DFT results

| Crystal | Space group | Functional | Vzz at the Rb nucleus [×10²¹ V/m²] | Rb quadrupolar asymmetry parameter ηQ | Magnitude of e²qQ/h at the Rb site [MHz] | Highest nuclear quadrupole resonance frequency of rubidium [MHz] | Vzz at the K nucleus [×10²¹ V/m²] | K quadrupolar asymmetry parameter ηQ |
|---|---|---|---|---|---|---|---|---|
| Cs3Rb2KI6 | C2/m | r2SCAN+rVV10 | 0.82 | 0.23 | 2.66 | 1.34 | 0.28 | 0.14 |